| compound | functional | remark | result |
|---|---|---|---|
| SnS2/GeSe vdW heterojunction | r2SCAN+rVV10 | unreliable, as it has next to no gap | binding energy Eb 17.2 meV Å⁻²; interlayer spacing 3.27 Å; interface dipole (ID) 0.411 eV |
| F-43m TiPtSn(100) on I-4 Cu2ZnGeTe4(001) | r2SCAN+rVV10 with HSE06 band edges | - | valence band discontinuity ΔEv (positive if higher in the film) 0.0530 eV; conduction band discontinuity ΔEc (positive if higher in the film) 0.869 eV |